Calculated properties

Crystal; Symmetry; System; Method; Remark; Result
6R-TaS2; -; substitutional Ca impurity at the Ta site (site 2 of 2), 1/8 substitution; HSE06; doubtful: it includes the strain energy of another functional's geometry; substitutional energy 1.54 eV
TiPdNiAl; F-43m; neutral Ti monovacancy, 32-atom supercell; r2SCAN; -; "mean outward NN displacement Δr around the defect -0.302 Å; maximum host-atom displacement 0.799 Å"
Ba3In2Ge2; Immm; (010) surface, 10.1 Å thick film; PBEsol; -; surface energy per unit area 0.67 J/m²
ScPt4Al3; R-3m; -; MACE-MPA-0 (machine-learned potential); -; min. optical phonon freq. at Γ (imag. as negative) 53.56 cm^-1
VMoNi8; P4/m; -; MACE-MPA-0 (machine-learned potential); -; incompressibility 213 GPa
ZnCdGaNO2; P21; -; PBEsol; -; mean atomic volume 12.9 Å³/atom
TaMo2ReSe8; Pmm2; -; r2SCAN+rVV10; -; "cell length a 3.366 Å; lattice parameter b 12.70 Å; cell length c 5.788 Å"
Au3InSbBi; P21/m; (100) surface, 14.8 Å thick film; HSE06; -; calculated VBM–CBM gap 0.00 eV
L12 VPd3; -; substitutional In impurity at the vanadium site, 1/8 substitution; HSE06; doubtful: it includes the strain energy of another functional's geometry; substitutional energy -1.34 eV
ZrRhSn; P-62c; Bi substituting for Sn, 1 in 12; PBEsol; -; substitutional energy 0.94 eV
Pd7ZnAs2Te2; I4/mmm; neutral Pd monovacancy (6-fold site), 24-atom supercell; PBEsol; -; average DOS within approximately ±0.4 eV of the Fermi level 0.492 states/eV per atom
LaRh3Ga2; P6/mmm; neutral interstitial C atom, 36-atom simulation cell, with respect to the elemental phases; BEEF-vdW; doubtful: it includes the strain energy of another functional's geometry; ΔE_f 1.95 eV